First-principles data

Crystal & Space group & Functional & Remark & Enthalpy of mixing ΔH$_{mix}$ from the F-43m end members SiC and SiGe [meV atom⁻¹] \\
\hline
Si4GeC3 & P-43m & DFT-LDA & doubtful: it includes the strain energy of another functional's geometry & 398.3 \\